DFT results

RPBE on rescaled r2SCAN geometries run on scandium trialuminide (Al3Sc) in Pm-3m, cubic, one P atom captured by the Al monovacancy, P coordinated by 4 Sc and 8 Al (remark: not checked against measurements) finished: binding energy of interstitial P to the vacancy (positive if they attract, without zero-point energy) = 2.81 eV, binding energy of interstitial P to the vacancy (positive if they attract, with zero-point energy from r2SCAN) = 2.84 eV